First-principles data

| formula | space group | case | method | remark | hole eff. mass (directional harmonic avg.) [m₀] |
|---|---|---|---|---|---|
| rhombohedral Bi4In4KRb3H4 | R3m, #160 | fixed Rb3KIn4Sb4H4 cell | r2SCAN | doubtful | 0.153 |